PtZn3(100) in I4/mmm, #139 (9.5 Å thick film) was studied in optPBE-vdW (remark: doubtful), where its density of electronic states g(E) within roughly 0.2 eV on either side of the Fermi level equals 0.251 states/eV per atom.
Within HSE06 hybrid DFT, Ge2Si(10-10) in P-3m1, #164 (6.8-Å-thick slab passivated with hydrogen) is found to have an ionization potential of 5.13 eV.